Compound & Space group & Case & Theory & Theoretical lowest direct bandgap [eV] \\
\hline
In₃NP₂ & Cmc2₁, orthorhombic & (110) face, slab thickness = 3.8 Å & vdW-DF-C09 & 2.115 \\